Within r2SCAN, Mo2CuYO8 (P-1) is found to have an incompressibility of 90 GPa. Within PBEsol, In2Ga4PBi5 (P3m1) is found to have an incompressibility of 43 GPa. Within rVV10, TiAs2O6F2 (P-3) is found to have an incompressibility of 29 GPa. Within HSE06, Cu2Ni3Ge (Cmmm) is found to have an incompressibility of 171 GPa. GdIr3Pt2 (P6/mmm) was studied in MACE-MPA-0 (machine-learned potential), where its incompressibility equals 214 GPa. Within PET-OMAD-S (machine-learned potential), VIrAl2 (P4/mmm) is found to have an incompressibility of 175 GPa. Within PET-MAD-S 1.6 (machine-learned potential), AgAuCl6 (R-3) is found to have an incompressibility of 21 GPa. SnTiBa2S6 (R-3) was studied in PBEsol, where its incompressibility equals 70 GPa. Ir4CaSrGe4 (Cmmm) was studied in PET-OMAD-S (machine-learned potential), where its incompressibility equals 117 GPa. GeSSe (I212121) was studied in PBEsol, where its incompressibility equals 20 GPa. HfFr2F6 (P-3m1) was studied in PBEsol, where its incompressibility equals 22 GPa. Cd3Mg3S2Se4 (P-3m1) was studied in PET-OMat-S (machine-learned potential), where its incompressibility equals 65 GPa. GaAlSc2 (Fm-3m) was studied in LDA, where its incompressibility equals 88 GPa. AgNa2Br3 (Immm) was studied in PBEsol, where its incompressibility equals 28 GPa. Pd3K2Te4 (Fmmm) was studied in PBEsol, where its incompressibility equals 19 GPa. Within GAM, Ta2Cr (P4/nmm) is found to have an incompressibility of 207 GPa. Within PET-OMAD-S (machine-learned potential), TlAlCu2Se4 (I-4) is found to have an incompressibility of 62 GPa. BiAuCaSr (F-43m) was studied in LDA, where its incompressibility equals 49 GPa. Within PET-OMat-S (machine-learned potential), SrCaAu2P2 (Imm2) is found to have an incompressibility of 65 GPa. MoNiF6 (R-3) was studied in PBEsol, where its incompressibility equals 32 GPa. Sr2ThLi2S5 (C2/m) was studied in MACE-MPA-0 (machine-learned potential), where its incompressibility equals 47 GPa. Within PBEsol, AlRbC2O6 (R-3) is found to have an incompressibility of 64 GPa. CaGeF6 (Fm-3m) was studied in LDA, where its incompressibility equals 75 GPa. LaSi3Ge2 (Imm2) was studied in PBEsol, where its incompressibility equals 85 GPa.